Computed values

| Crystal | Symmetry | System | Functional | Remark | Result |
|---|---|---|---|---|---|
| nitrided SiO2 on Si0.75Ge0.25(110) strained to Si | - | mean line of the regular Ge atoms inside the Si0.75Ge0.25 in a stack | HSE06 ΔSCF | one small model of the interface | Ge 2p ΔBE, solid (vs. Si$_{0.75}$Ge$_{0.25}$ VBM) minus GeH$_4$ gas (vs. vacuum level) -7.94 eV |
| aqueous Ti-O scission with the HF/H$_3$O⁺ pair as the etchant (Ti(OH)$_2$F-OTi(OH)$_3$ cluster for TiO$_2$) | - | microsolvated by 3 additional H2O, c(preassociated etchant) = 1 mol/L, entering ligand first adds to the metal center | LC-ωPBE-D3(BJ)/SMD//B3LYP-D4 | this method missed its lab check; the metal has fewer neighbors than in many solids, so may react far more easily than its film; the metal may hold too few waters; ωB97M-V's barriers on metals are below measured ones; forms with a further bridge, which can be much lower, were left out | Gibbs free energy of activation ΔG‡ at 25 °C for the greatest climb from the reactants or any previously reached minimum 56.1 kJ/mol; log10 of the Eyring rate constant per bond (s⁻¹) at 25 °C and 1 M preassociated etchant 3.0 |
| amorphous HfO$_2$ with 6.7 OH/nm² | - | reaction OH* + BuPO3H2 → O2P(OH)Bu* + H2O (BuPO3H2 = butylphosphonic acid), A = 1.19 nm² per cell | optB88-vdW//r²SCAN+rVV10 | not checked against measurements; one patch of a glass that a learned potential made | reaction energy to the adsorbed products, relative to the separated reactants -2.12 eV; ΔE$_r$ for non-interacting reactants going to non-interacting products -1.61 eV; desorption energy of the gaseous by-product 0.51 eV |
| one Xe atom on free-standing monolayer h-BN with a four-atom hole (one N and its three neighbours) whose 6 rim atoms are replaced by O | - | TS geometry for crossing the membrane | HSE06-D3(BJ) on r²SCAN+rVV10 geometries | - | theoretical occupied–unoccupied gap at the Brillouin-zone centre (68-atom periodic sheet) 5.14 eV |
| gaseous CoH(chd) | - | name: (1,3-cyclohexadiene)hydridocobalt | ωB97X-D3(BJ) | - | Co Hirshfeld charge 0.13 e; Hirshfeld charge on the terminal H atom bonded to the central Co -0.19 e; Hirshfeld charge on the 1,3-cyclohexadiene ligand 0.06 e; integrated spin density on the Co atom (Hirshfeld partitioning) 2.11; Hirshfeld spin population on the terminal H atom bonded to the central Co 0.01; Hirshfeld spin population on the 1,3-cyclohexadiene ligand -0.11 |
| interstitial O in amorphous InGaZnO4 (cooled at 270 K/ps) | - | at a site where it rests at charge 0 as a peroxide ion, with O bonded to In at 2.17 Å, In at 2.23 Å, In at 2.24 Å, and O bonded to Ga at 1.90 Å, In at 2.25 Å, Fermi level at the conduction band minimum, against ½O2 | DD-PBE0 | a learned potential made the glass; not checked against measurements, and a related check on crystals missed; one site in one model | formation energy in charge state 0 0.94 eV; formation energy in charge state -2 -2.02 eV |
| O⁻ formation from gaseous AsO$_2$F by electron-induced ion-pair dissociation, leaving AsOF⁺ | - | - | ωB97M-V//ωB97X-D3(BJ) | not checked against measurements; unsure, as CCSD(T) disagrees | minimum energy thermochemically required for the reaction at 0 K 12.25 eV |
| reaction AlH(CH$_3$)I(a) → AlH(CH$_3$)(a) + I(a) on Al-terminated γ-TiAl(110) | - | - | rev-vdW-DF2 | this method missed its lab check | barrier height from the adsorbed reactant to the transition state 0.05 eV; transition-state energy referenced to the vapor-phase reactant -1.85 eV |
| amorphous SiO$_2$ with an OH coverage of 4.1 nm⁻² | - | etch step (*O)2SiF2 + HF(g) → (*O)SiF3 + *OH (HF breaking the Si-O back bond, with a neighbouring group of the surface as the proton's relay; once the site has reacted with 1 HF), bonded neighbors of one Si in the initial state: F (1.57 Å), F (1.57 Å), O (1.61 Å), O (1.61 Å), lateral cell area 1.45 nm² | ωB97M-V//r²SCAN+rVV10 | r2SCAN+rVV10 missed its lab check on barriers; a higher saddle may lie on the way; one patch of a glass that a learned potential made; one site of one small amorphous model; the surface is metastable, as it has a lower form | reaction barrier with respect to the adsorbed reactant 1.78 eV; saddle-point energy relative to the separated reactants 1.05 eV; energy barrier for the back reaction 1.63 eV |
| a-InGaZnO (In:Ga:Zn = 1:3:6) | - | Zn atom (bonded to 4 O; to 5 O without the defect; 3.12 Å from the defect) at an O vacancy holding one H (charge -1; as H on metal; the missing O was bonded to 1 In, 1 Ga and 1 Zn; nearest metals Ga at 2.1 Å, Zn at 2.3 Å, Zn at 3.1 Å, In at 3.4 Å and Zn at 3.5 Å) | DFT (r2SCAN) | such values missed their lab check; a learned potential made the glass; it may ionize in a larger cell; metals trap two of the electrons, and in HSE06 such forms are almost never as stable as charge +1 | electric quadrupole interaction constant C_Q(⁶⁷Zn) 18.4 MHz; quadrupolar asymmetry 0.30 |
| a-InGaZnO (In:Ga:Zn = 3:2:1) | - | O atom (bonded to 1 In, 1 Ga and 1 Zn; 2.91 Å from the defect) at an O vacancy (charge +2; the missing O was bonded to 2 In and 1 Zn; nearest metals In at 2.3 Å, In at 2.6 Å, Zn at 2.8 Å, Ga at 2.9 Å and Ga at 3.4 Å) | LAK on r²SCAN geometries | such values missed their lab check; a learned potential made the glass | ¹⁷O NMR quadrupolar coupling parameter C_Q 4.45 MHz |
| alpha-Si$_3$N$_4$ | P31c | substitutional Ir on the Si site (IrSi), Wyckoff position 6c, coordinated by 4 N at an average distance of 1.74 Å | hybrid DFT (HSE06) | - | spectral width of the emission at T = 300 K (h⁺ capture, initial q = -1) 0.64 eV |
| CH substituting for Se in freestanding single-layer InSe | - | - | rev-vdW-DF2 | such values missed their lab check | E(+/0) - E$_{VBM}$ 0.01 eV; E$_{CBM}$ - E(+/0) 1.45 eV; (+1/0) charge transition level relative to the vacuum level -6.14 eV; E(0/-) - E$_{VBM}$ 0.51 eV; E$_{CBM}$ - E(0/-) 0.95 eV; (0/-1) charge transition level relative to the vacuum level -5.64 eV |
| Ru | P6$_3$/mmc | step edge parallel to [$\bar{1}$2$\bar{1}$0] between (10$\bar{1}$0) terraces, (40$\bar{4}$1) vicinal slab, no reconstruction, step height 1 layer, terrace width 16.9 Å, short first interlayer spacing on the terrace, second-lowest-energy step-edge termination (PBEsol), minimum coordination number 6 at Ru | r²SCAN+rVV10 on rescaled PBEsol geometries | run without spin, though a magnetic state lies lower; such dipoles came out smaller than the few measured ones | step dipole per period along the edge (positive values lower the work function) 0.313 D |
| HfSiO$_4$-covered Si(001) | - | O atom (bonded to 2 Si at 1.65 to 1.70 Å and 1 Hf at 2.18 Å; 4.4 Å into the amorphous HfSiO4 from the interface) in a stack | PBEsol ΔSCF on HSE06 geometries | atoms' shifts narrowly missed their lab check; one small model of the interface | core-level shift (CLS) of O 1s from its mean binding energy at interior sites of the amorphous HfSiO$_4$ 1.57 eV; initial-state O 1s core-level shift with respect to the average line position inside the a-HfSiO$_4$ 1.29 eV; electronic relaxation contribution to the O 1s BE shift from the average over interior oxygen atoms of the amorphous HfSiO$_4$ 0.28 eV |
| Si vacancy with added 2 H near the interface of SiO2 on Si(001) (model 3) | - | 3.4 Å from interface 1 on the Si side | HISS | one site in one model; one charge is only metastable; the same calculation in HSE06 missed its lab check | -1/-2 CTL with respect to the VBM of Si 1.60 eV |